Simulation summary

| crystal | case | theory | remark | shortest Mo(adsorbate)–Mo(surface) bond length [Å] | shortest C–Mo bond length between adsorbate and surface [Å] | shortest O–Mo bond length between adsorbate and surface [Å] | internal Mo-C bond length of the adsorbate [Å] | internal C-O bond length of the adsorbate [Å] |
|---|---|---|---|---|---|---|---|---|
| O-precovered Mo(110) (8.0 O per nm²) with adsorbed Mo(CO) | supercell area of 1.12 nm² | rev-vdW-DF2 | the layer rearranges into a higher form than its reference, and a lower one may exist | 2.45 | 2.30 | 2.23 | 1.99 | 1.30 |